With ωB97M-V//r2SCAN+rVV10, we obtain for Mo(C6H6)2 adsorbed on methylated amorphous SiO2 as a model for SiOCH, with 2.8 Si–CH3 nm⁻² and 1.4 OH nm⁻² (simulation cell cross-section 1.45 nm²) (remark: not checked against measurements; a structure isn't fully relaxed; one patch of a glass that a learned potential made; the slab may have a lower form) an energy of molecular adsorption, with negative values meaning bound of -0.82 eV.